bare monoclinic ZrO2(-111), N atom (bonded to H, N and C) of intact adsorbed benzotriazole, coverage 0.75 per nm² by r2SCAN+rVV10 → N-H bond distance 1.01 Å, bonded N–N distance 1.32 Å, N-C bond distance 1.36 Å, height above the topmost non-hydrogen atom of the adsorbate-free surface 1.9 Å
hydroxyl-covered anatase TiO2(001) with a terminal OH density of 4.7 × 10¹⁴ cm⁻², N atom (bonded to 2 H and N, and to Ti of the surface; one of 2 alike) of intact adsorbed N2H4, at a coverage of 0.78/nm² by r2SCAN+rVV10 (remark: the real surface's full reconstruction is left out) → N-H bond distance 1.02 Å, bonded N–N distance 1.43 Å, N–Ti bond length to the surface 2.39 Å, height above the topmost non-hydrogen atom of the adsorbate-free surface 0.4 Å
clean (110) surface of InAs, N atom (in NH2; bonded to 2 H, and to In of the surface) of the adsorbed product of the step NH3 → NH2* + H* (NH3 dissociates at a bond to H), at a coverage of 0.64/nm² by r2SCAN+rVV10 (remark: the product may have lower forms) → N-H bond distance 1.02 Å, N–In bond length to the surface 2.07 Å, height above the topmost non-hydrogen atom of the adsorbate-free surface 1.5 Å